Simulation summary

With PET-OMat-S (machine-learned potential), we obtain for HfTiMnPt (P4mm) an E<sub>form</sub> of -0.6 eV per atom.